We ran MACE-MPA-0 (machine-learned potential) on Cd3STe2 [C2] and found that its volume is 29.0 Å³/atom.